First-principles data

## Co3Cs2S4 in Ibam, T = 300 K
r2SCAN results
frequency below which phonons contribute 50% of κL: 42 cm-1
frequency below which phonons contribute 90% of κL: 140 cm-1

## Ba6TeS4 in Cmcm, at 300 K
r2SCAN+rVV10 results
frequency below which phonons contribute 50% of κL: 41 cm-1
frequency below which phonons contribute 90% of κL: 74 cm-1

## Ca2InRuO6 in P21/c, at 600 K
r2SCAN results
frequency below which phonons contribute 50% of κL: 67 cm-1
frequency below which phonons contribute 90% of κL: 212 cm-1

## antifluorite K2Se in Fm-3m, at 300 K
r2SCAN+rVV10 results
frequency below which phonons contribute 50% of κL: 53 cm-1
frequency below which phonons contribute 90% of κL: 108 cm-1

## CuO8P2Sr2 in C2/m, T = 300 K
r2SCAN results
frequency below which phonons contribute 50% of κL: 61 cm-1
frequency below which phonons contribute 90% of κL: 196 cm-1

## B3O6Tb in Pbcn, T = 600 K
r2SCAN results
frequency below which phonons contribute 50% of κL: 94 cm-1
frequency below which phonons contribute 90% of κL: 852 cm-1

## Ba2F2Fe2OS2 in I4/mmm, T = 300 K
r2SCAN results
frequency below which phonons contribute 50% of κL: 51 cm-1
frequency below which phonons contribute 90% of κL: 204 cm-1

## AlLa3S6 in Cmc2_1, T = 600 K
r2SCAN+rVV10 results
frequency below which phonons contribute 50% of κL: 38 cm-1
frequency below which phonons contribute 90% of κL: 89 cm-1